At the r2SCAN meta-GGA level, CsRbPb2F6 in Amm2 shows an E$_{f}$ of -2.69 eV per atom.
At the r2SCAN+rVV10 level, palladium tin telluride (Pd$_{5}$SnTe$_{2}$) in I4/mmm shows an E$_{f}$ of -0.45 eV per atom.
According to r2SCAN meta-GGA, manganese nickel gallium nitride (Mn$_{6}$NiGaN$_{2}$) in Fm$\bar{3}$m has an E$_{f}$ of -0.39 eV per atom.
According to r2SCAN meta-GGA, La2Cu3Al5 in Ibam has an E$_{f}$ of -0.46 eV per atom.
According to r2SCAN+rVV10, PaBr2Cl2 in Cmmm has an E$_{f}$ of -1.89 eV per atom.
At the r2SCAN meta-GGA level, Sr12MgZn5 in Immm shows an E$_{f}$ of -0.10 eV per atom.
According to r2SCAN meta-GGA, Ru$_{3}$ZnAl$_{4}$ intermetallic in P4/mmm has an E$_{f}$ of -0.63 eV per atom.
According to r2SCAN meta-GGA, La$_{3}$CuAu intermetallic in Cmcm has an E$_{f}$ of -0.38 eV per atom.